Calculations on an O atom (bonded to 2 Ga and 1 Zn; 3.43 Å from the defect) at an O vacancy (charge +2; the missing O was bonded to 1 Ga and 2 Zn; nearest metals Zn at 1.9 Å, Zn at 2.0 Å, Ga at 2.2 Å, Zn at 3.3 Å and Ga at 3.5 Å) in a-InGaZnO$_4$ (low density, 5.24 g/cc) with LAK on r²SCAN geometries (remark: such values missed their lab check; a learned potential made the glass) yield a ¹⁷O quadrupole coupling constant (C_Q) of 3.77 MHz.
Calculations on HNMe2 adsorbed on bare In0.5Ga0.5As(110) (coverage 0.69 per nm², intact) with r²SCAN+rVV10 (remark: the alloy is an ordered stand-in) yield an energy cost of deforming the surface to its adsorbed geometry of 0.25 eV, a molecular deformation energy on adsorption of 0.04 eV, an interaction energy (E$_{int}$) of the distorted fragments, adsorbate and surface of -1.75 eV and an E$_c$^nl contribution to E$_{ads}$ of -0.27 eV.
Calculations on the etch step (*Si)3Si• + HCl(g) → (*Si)3SiCl + H(g) (the dangling bond taking Cl from HCl) on Si(111) with one F on each top Si atom (1.15 nm² cell) with HSE06-D3(BJ)//r²SCAN+rVV10 with a ωB97M-V cluster correction (remark: not checked against measurements) yield an energy of adsorption before the reaction step (negative if bound) of -0.25 eV, an energy change of reaction, separated reactants to products after desorption of 0.31 eV, a reaction energy with products still adsorbed, relative to the separated reactants of 0.34 eV and a desorption energy of the product molecule of -0.03 eV.
Calculations on gaseous LaCl2(OSiMe3) with PBE0-D3(BJ) yield an electric dipole moment of 4.38 D, a HOMO level of -8.17 eV, a calculated HOMO-LUMO separation of 6.12 eV, an E$_{ZPE}$ of 305.1 kJ mol⁻¹, an entropy at 298 K and standard pressure of 518 J/(mol K) and a harmonic vibrational frequency of the most intense IR band of 928 1/cm.
Calculations on wurtzite AlN with Nd on 4.17% of the cation sites (stress-free, one quasi-random Al46Nd2N48 cell) with LDA yield an ε$_⊥$(0) relative to c at fixed strain of 8.68 and a static dielectric tensor component ε$_{33}$ at fixed strain of 10.28.
Calculations on an O vacancy near the interface of amorphous Al2O3 on amorphous InGaZnO4 (1.6 Å into the amorphous InGaZnO4 from interface 2) with TASK (remark: one site in one model; one charge is only metastable; the glass itself may hold the carrier; includes a wider rearrangement of the stack; a lower structure may be missing; the same calculation in HSE06 missed its lab check) yield a thermodynamic charge-state transition energy (+2/+1) measured from the valence band top of amorphous InGaZnO$_4$ of 2.50 eV.
With detailed balance with unit sticking on RPBE//rev-vdW-DF2, we obtain for Ru(dmpd)2 adsorbed on Ru(10-15) (dmpd: 2,4-dimethylpentadienyl) (remark: the same calculation in rev-vdW-DF2 missed its lab check on binding energies; some starts fell apart, so it may be short-lived) a log₁₀ of the desorption rate coefficient in s⁻¹ at 200 °C of 2.8, a log₁₀ of the desorption rate coefficient in s⁻¹ at 300 °C of 5.5 and a log₁₀ of the desorption rate coefficient in s⁻¹ at 400 °C of 7.3.
With harmonic transition-state theory on optB88-vdW//rev-vdW-DF2, we obtain for the reaction Co(CH3CH(CH2)CH3)(tmeda)Cl* → Co(tmeda)Cl* + CH3CH(CH2)CH3* on Al/Co-terminated CoAl(110) (tmeda: tetramethylethylenediamine) (remark: the same calculation in rev-vdW-DF2 missed its lab check on barriers; a bond is so stretched that an adsorbate may be little more than its pieces; the barrier may be far too high, as the path may not begin at the reactant's lowest pose) a log10 k$_{fwd}$ (s⁻¹) at 200 °C of 4.9, a log10 k$_{fwd}$ (s⁻¹) at 300 °C of 6.3 and a log10 k$_{fwd}$ (s⁻¹) at 400 °C of 7.3.
With vdW-DF2, we obtain for C6H5NH2 adsorbed on bare Ta(110) (coverage 0.81 per nm², intact) a shortest C(adsorbate)-Ta(surface) bond length of 2.43 Å.
Calculations on an O atom (neighbours Zn at 1.84 Å (which has 3 O), Zn at 2.01 Å (5 O), In at 2.18 Å (6 O), In at 2.22 Å (6 O); 3.13 Å from the defect) at an O vacancy (charge +2; the missing O was bonded to 1 Ga and 2 Zn; nearest metals Zn at 2.4 Å, Zn at 2.5 Å, Ga at 2.7 Å, In at 2.9 Å and Ga at 3.4 Å) in In-Ga-Zn oxide (amorphous, 5:1:3 metal atomic ratio) (1 eV broadening, energy scale calibrated to ZnO's measured peak) with r²SCAN with half a core hole (remark: not checked against measurements; a learned potential made the glass) yield an absolute height of the 1st of 3 peaks in the oxygen K-edge absorption spectrum of 0.78 Mb, a cross section at the 2nd of 3 maxima in the O K-edge NEXAFS of 1.08 Mb and an O K-edge absorption cross section at the 3rd of 3 peaks of 0.90 Mb.
Calculations on the reaction Hf(CO)* + CO(g) → Hf(CO)2* at a top Hf atom (originally bonded to 5 F and 1 O) on amorphous HfO$_2$ with 6.7 F/nm² (1.19 nm² cell) with HSE06-D3(BJ)//r²SCAN+rVV10 (remark: not checked against measurements; a state may be metastable; one patch of a glass that a learned potential made; the surface is metastable, as it has a lower form) yield a ligand-uptake reaction energy of 0.11 eV.
With PBE0-D3(BJ)//ωB97X-D3(BJ), we obtain for gaseous PO2(OH) (name: hydroxodioxophosphorus) (remark: not checked against measurements) an IE_v of 12.27 eV, an ionization energy (adiabatic) of 11.82 eV, an electron affinity (vertical) of 0.37 eV, an EA_ad of 1.42 eV and an anion vertical electron detachment energy (VEDE) of 2.73 eV.
With r²SCAN+rVV10, we obtain for the reaction pyridine → C5H4N* + H* (by C-H scission, with the H going to the surface's N) on pristine TiN(100) (1.16 nm² cell) (remark: this method missed its lab check on barriers; its electronic state is in doubt) an activation barrier from the adsorbed state of 1.40 eV and a TS energy relative to separated reactants of 0.07 eV.
Calculations on the reaction Mo(cyclo[CCHCHCHCHCH])(C6H6)* → Mo(C6H6)* + cyclo[CCHCHCHCHCH]* on Si-terminated hexagonal MoSi2(10-11) with harmonic transition-state theory on rev-vdW-DF2 (remark: this method missed its lab check on barriers) yield a log10 k$_{fwd}$ (s⁻¹) at 200 °C of 12.1, a log10 k$_{fwd}$ (s⁻¹) at 300 °C of 12.2, a log10 k$_{fwd}$ (s⁻¹) at 400 °C of 12.3 and a common logarithm of the rate constant of the back reaction in s⁻¹ per site, at 300 °C and unit coverages of 5.1.
With transition-state theory on optB88-vdW//r²SCAN+rVV10, we obtain for the reaction [C2H3O2]* + Ru(tmm)(CO)3 → [C2H3O2]Ru(tmm)(CO)2* + CO (Ru(tmm)(CO)3 = tricarbonyl(trimethylenemethane)ruthenium) at a full inhibitor layer of acetic acid (bound by AcOH + OH* → C2H3O2* + H2O; 5.4 per nm²), less one molecule per cell, on a-Al$_2$O$_3$ (7.2 OH/nm²) (1.11 nm² cell, gas at 10 Pa) (remark: not checked against measurements; an unconfirmed saddle; one patch of a glass that a learned potential made; the reference layer relaxed to a lower form; the slab has a lower form; with estimated vibrations) an Arrhenius activation energy E$_a$ with the adsorbed state as initial state, T = 250 °C of 1.83 eV, a log10 k$_{fwd}$ (k$_{fwd}$ in s⁻¹, adsorbed reactant) at 250 °C of -5.7, a log10(k$_{rev}$/s⁻¹) at 250 °C of 5.7 and a log10 of the probability of reaction per gas-surface collision at 250 °C of -16.9.
Calculations on the reaction of H$_2$O$_2$ with Ge(OH)$_4$ in water to give H$_2$O and Ge(OH)$_3$(OOH) (undissociated molecules at 1 mol/L in pure water, no explicit solvent) with ωB97M-V/C-PCM//B3LYP-D4 (remark: checked against only a few measurements) yield a ΔG of reaction (25 °C) of 20.4 kJ mol⁻¹.